the aqueous oxidation of the Si-H bond of Si(SiH3)(OH)2-H (a cluster model of silicon) by HO2⁻ (3 further explicit waters, etchant at 1 mol/L, multistep oxidation) was studied in LC-ωPBE-D3(BJ)/SMD//B3LYP-D4 (remark: this method missed its lab check; the change with temperature is unreliable), where its common logarithm of the transition-state theory (TST) rate per bond per second in 1 molar etchant at 80 °C equals 0.0.

the aqueous cleavage of the Si-C bond of Si(OSiH3)3-CH3 (a cluster model of a low-k organosilicate) by F⁻ (3 further explicit waters, etchant at 1 mol/L, associative path) was studied in ωB97M-V/C-PCM//B3LYP-D4 (remark: this method missed its lab check; the change with temperature is unreliable; B3LYP-D4 and ωB97M-V disagree, so the saddle may be misplaced), where its common logarithm of the transition-state theory (TST) rate per bond per second in 1 molar etchant at 80 °C equals -16.3.

the aqueous cleavage of the Si-Si bond of Si(OSiH3)3-SiH3 (a cluster model of silicon under its native oxide) by F⁻ (3 additional explicit water molecules, 1 M etchant, associative mechanism) was studied in PBE0-D3(BJ)/SMD//B3LYP-D4 (remark: this method missed its lab check; the change with temperature is unreliable), where its common logarithm of the transition-state theory (TST) rate per bond per second in 1 molar etchant at 80 °C equals 0.6.

Within PBE0-D3(BJ)/SMD//B3LYP-D4, the aqueous cleavage of the Si-N bond of Si(OH)2-NH in the ring Si(OH)2NH(SiH2NH)3 (a cluster model of silicon nitride) by F⁻ (3 additional explicit water molecules, 1 M etchant, associative mechanism) (remark: this method missed its lab check; the change with temperature is unreliable; ωB97M-V's Si-N barriers are far below those from measured etch rates) is found to have a common logarithm of the transition-state theory (TST) rate per bond per second in 1 molar etchant at 80 °C of -0.4.

Within r2SCAN-D4/SMD//B3LYP-D4, the aqueous cleavage of the Si-O bond of Si(OSiH3)2(OH)-OSiH3 (a cluster model of SiO2) by water (helped by acetic acid) (3 additional explicit water molecules, 1 M etchant, associative mechanism) (remark: this method missed its lab check; the change with temperature is unreliable) is found to have a common logarithm of the transition-state theory (TST) rate per bond per second in 1 molar etchant at 80 °C of 0.5.

the oxidation of the Si–Ge bond in the SiGe cluster model Si(SiH3)2(OH)-GeH3 by H2O2 in aqueous solution (multistep oxidation in 1 M etchant with 3 extra explicit solvent waters) was studied in ωB97M-V/C-PCM//B3LYP-D4 (remark: this method missed its lab check; the change with temperature is unreliable; ωB97M-V's barriers for Ge and SiGe are far above those from measured etch rates), where its common logarithm of the transition-state theory (TST) rate per bond per second in 1 molar etchant at 80 °C equals -1.9.

aqueous-phase oxidation by peroxyacetic acid of the Si-Si bond in silicon modeled as a SiH(SiH3)(OH)-SiH3 cluster (multistep oxidation in 1 M etchant with 3 extra explicit solvent waters) was studied in PBE0-D3(BJ)/SMD//B3LYP-D4 (remark: this method missed its lab check; the change with temperature is unreliable), where its common logarithm of the transition-state theory (TST) rate per bond per second in 1 molar etchant at 80 °C equals 0.1.

the cleavage of the Si–Ge bond by aqueous OH⁻ in the SiH3-GeH3 cluster model of SiGe (3 additional explicit water molecules, 1 M etchant, associative mechanism) was studied in r2SCAN-D4/SMD//B3LYP-D4 (remark: this method missed its lab check; the change with temperature is unreliable; ωB97M-V's barriers for Ge and SiGe are far above those from measured etch rates), where its common logarithm of the transition-state theory (TST) rate per bond per second in 1 molar etchant at 80 °C equals 3.7.

Within ωB97M-V/C-PCM//B3LYP-D4, the rupture of the Si–Br bond of the post-halogen-etch silicon model cluster Si(SiH3)3–Br by HF(aq) (1 further explicit water, etchant at 1 mol/L, associative path) (remark: this method missed its lab check; the change with temperature is unreliable; rough, as its top isn't a saddle) is found to have a common logarithm of the transition-state theory (TST) rate per bond per second in 1 molar etchant at 80 °C of -1.4.

Within LC-ωPBE-D3(BJ)/SMD//B3LYP-D4, the aqueous cleavage of the Si-N bond of Si(NHSiH3)2F-NHSiH3 (a cluster model of silicon nitride) by water (helped by ethylenediamine) (3 further explicit waters, etchant at 1 mol/L, associative path) (remark: this method missed its lab check; the change with temperature is unreliable; ωB97M-V's Si-N barriers are far below those from measured etch rates) is found to have a common logarithm of the transition-state theory (TST) rate per bond per second in 1 molar etchant at 80 °C of 3.9.

acid-promoted hydrolysis of the Si–C linkage in Si(OH)3–CH2SiH3 (model compound for SiC or SiCO) with aqueous H3O⁺ (with 3 extra water molecules treated explicitly, 1 mol L⁻¹ etchant, via a dissociative pathway) was studied in r2SCAN-D4/SMD//B3LYP-D4 (remark: this method missed its lab check; the change with temperature is unreliable; probably too high, as the hydronium must stay beside the bond), where its common logarithm of the transition-state theory (TST) rate per bond per second in 1 molar etchant at 80 °C equals -10.4 and its common logarithm of the transition-state theory (TST) rate per bond per second in 1 molar etchant at 160 °C equals -8.0.

Ga-P bond breaking by H3PO4(aq) in GaP modeled as a GaCl2(H2O)-PH2 cluster (explicit solvation by 3 further H2O, 1 mol dm⁻³ etchant, mechanism in which the metal first coordinates the new ligand) was studied in ωB97M-V/C-PCM//B3LYP-D4 (remark: this method missed its lab check; the change with temperature is unreliable; the metal has fewer neighbors than in many solids, so may react far more easily than its film; the metal may hold too few waters; ωB97M-V's barriers on metals are below measured ones), where its common logarithm of the transition-state theory (TST) rate per bond per second in 1 molar etchant at 80 °C equals 4.8 and its common logarithm of the transition-state theory (TST) rate per bond per second in 1 molar etchant at 160 °C equals 5.2.

the aqueous cleavage of the Si-Si bond of Si(OH)-Si across the dimer of a nine-atom cage cut from Si(100) and capped with H (a cluster model of silicon) by F⁻ (3 additional explicit water molecules, 1 M etchant, associative mechanism) was studied in r2SCAN-D4/SMD//B3LYP-D4 (remark: this method missed its lab check; the change with temperature is unreliable), where its common logarithm of the transition-state theory (TST) rate per bond per second in 1 molar etchant at 80 °C equals 1.0.

Within r2SCAN-D4/SMD//B3LYP-D4, the Si–O bond-breaking reaction of the SiO2 model cluster Si(OSiH3)2F-OSiH3 with HO2⁻ (O–O bond retained) in water (3 additional explicit water molecules, 1 M etchant, associative mechanism) (remark: this method missed its lab check; the change with temperature is unreliable) is found to have a common logarithm of the transition-state theory (TST) rate per bond per second in 1 molar etchant at 80 °C of 3.4.

Si–C bond cleavage in the SiC or SiCO cluster model Si(OH)3-CH2SiH3 by HF2⁻ in aqueous solution (no further explicit waters, etchant at 1 mol/L, associative path) was studied in ωB97M-V/C-PCM//B3LYP-D4 (remark: this method missed its lab check; the change with temperature is unreliable; B3LYP-D4 and ωB97M-V disagree, so the saddle may be misplaced; with so few waters the separated reactants lie too high, so the etchant seems too reactive), where its common logarithm of the transition-state theory (TST) rate per bond per second in 1 molar etchant at 80 °C equals -6.2.

Within r2SCAN-D4/SMD//B3LYP-D4, the cleavage of the Si–Ge bond by aqueous HF2⁻ in the SiH(SiH3)2-GeH3 cluster model of SiGe (3 additional explicit water molecules, 1 M etchant, associative mechanism) (remark: this method missed its lab check; the change with temperature is unreliable; a lower path may exist; ωB97M-V's barriers for Ge and SiGe are far above those from measured etch rates) is found to have a common logarithm of the transition-state theory (TST) rate per bond per second in 1 molar etchant at 80 °C of -4.0.